Formula	Symmetry	System	Method	Remark	Net spin moment of the cell [μB]	Largest spin moment on one atom [μB]
InAl2PAs2	P3m1	neutral Al vacancy (site 3 of 4), 48-atom cell	TASK	doubtful: the moment doesn't fit the electron count, so bands are partly filled on this k-mesh	2.111	0.263